DFT results

* diamond cubic Si (Fd-3m), Au on Si's site next to interstitial vanadium (V, which isn't a vacancy), charge 0, spin 1, about C3v symmetry, nucleus: Si with 3 Si at 2.34 to 2.41 Å, 1 Au at 2.44 Å and 1 V at 2.74 Å, 2.74 Å from the atom with the most spin, mean of 3 alike: HSE06 (remark: the isotropic part lacks core polarization) smallest-magnitude principal value of the ²⁹Si hyperfine tensor 27.2 MHz, ²⁹Si A-tensor principal component of second-largest magnitude 30.0 MHz, ²⁹Si principal hyperfine coupling constant of largest magnitude 40.0 MHz
* 3C-SiC (F-43m), Ag on Si's site, 3C polytype, charge 0, spin 3/2, about Td symmetry, nucleus: Si with 4 C at 1.88 to 1.89 Å, 6.18 Å from the atom with the most spin, mean of 12 alike: HSE06 (remark: the isotropic part lacks core polarization) smallest-magnitude principal value of the ²⁹Si hyperfine tensor -0.28 MHz, ²⁹Si A-tensor principal component of second-largest magnitude -0.34 MHz, ²⁹Si principal hyperfine coupling constant of largest magnitude -1.32 MHz
* zircon-type hafnium(IV) silicate, manganese substitutional on hafnium (Mn_Hf), charge 0, spin 3/2, about C2v symmetry, nucleus: Si with 4 O at 1.63 to 1.64 Å, 3.68 Å from the atom with the most spin, mean of 2 alike: HSE06 (remark: the isotropic part lacks core polarization) smallest-magnitude principal value of the ²⁹Si hyperfine tensor -3.09 MHz, ²⁹Si A-tensor principal component of second-largest magnitude -3.12 MHz, ²⁹Si principal hyperfine coupling constant of largest magnitude -4.42 MHz
* beta-trisilicon tetranitride, cadmium substitutional on silicon (Cd_Si), charge 0, spin 1, about Cs symmetry, nucleus: Si with 4 N at 1.71 to 1.73 Å, 1.73 Å from the atom with the most spin, mean of 3 alike: HSE06 (remark: the isotropic part lacks core polarization) smallest-magnitude principal value of the ²⁹Si hyperfine tensor 13.4 MHz, ²⁹Si A-tensor principal component of second-largest magnitude 13.6 MHz, ²⁹Si principal hyperfine coupling constant of largest magnitude 14.0 MHz
* zinc-blende SiGe, niobium substitutional on silicon (Nb_Si), an ordered alloy, charge -1, spin 1, about Td symmetry, nucleus: Si with 4 Ge at 2.40 Å, 6.79 Å from the atom with the most spin, mean of 12 alike, the higher in isotropic coupling's size of 2 such: HSE06 (remark: the isotropic part lacks core polarization) smallest-magnitude principal value of the ²⁹Si hyperfine tensor 0.55 MHz, ²⁹Si A-tensor principal component of second-largest magnitude 0.58 MHz, ²⁹Si principal hyperfine coupling constant of largest magnitude 0.68 MHz
* alpha-quartz SiO2 (P3221), B on Si's site next to interstitial K, charge +1, spin 1/2, about C1 symmetry, nucleus: Si with 4 O at 1.60 to 1.62 Å, 3.78 Å from the atom with the most spin: HSE06 (remark: the isotropic part lacks core polarization) smallest-magnitude principal value of the ²⁹Si hyperfine tensor 1.73 MHz, ²⁹Si A-tensor principal component of second-largest magnitude 2.68 MHz, ²⁹Si principal hyperfine coupling constant of largest magnitude 2.95 MHz